Calculated properties

Task: estimate the PBEsol result for ordered In0.75Ga0.25Te (space group Cmmm).
Answer: bulk modulus B 49 GPa

Task: estimate the PET-OMat-S (machine-learned potential) result for TaVC2 (space group P-6m2).
Answer: bulk modulus B 232 GPa

Task: estimate the PBE result for B1 LuSe.
Answer: bulk modulus B 83 GPa

Task: estimate the PBE result for Mg2Pb (space group Fm-3m).
Answer: bulk modulus B 33 GPa
In experiments on it, the bulk modulus is 38.6 GPa (Voigt average from measured stiffnesses).

Task: estimate the r2SCAN+D4 result for MgCl2 (space group P-4m2).
Answer: bulk modulus B 15 GPa

Q: What does PBE give for LaYNb2O8 (space group C2)?
A: The bulk modulus B is 101 GPa.

Q: What does LDA give for Li2PdAu (space group Fm-3m)?
A: The bulk modulus B is 93 GPa.

Q: What does GFN1-xTB (tight binding) give for fluorite-type CoSi2 (space group Fm-3m)?
A: The bulk modulus B is 173 GPa.
In the lab, CoSi2 (Fm-3m) shows a bulk modulus of 158 GPa (298 K, 660 A film on Si(100), from fitted C11 and C12, Brillouin scattering).

Task: estimate the MACE-MPA-0 (machine-learned potential) result for MnSnNSb (space group P3m1).
Answer: bulk modulus B 47 GPa

Q: What does rigid-ion Morse (force field) give for Ba4Zr3SnO12 (space group P4/mmm)?
A: The bulk modulus B is 174 GPa.

Q: What does PET-OMAD-S (machine-learned potential) give for L12 Pt3Ge (space group Pm-3m)?
A: The bulk modulus B is 236 GPa.

Task: estimate the EAM (force field) result for PtAg5 (space group P-3m1).
Answer: bulk modulus B 118 GPa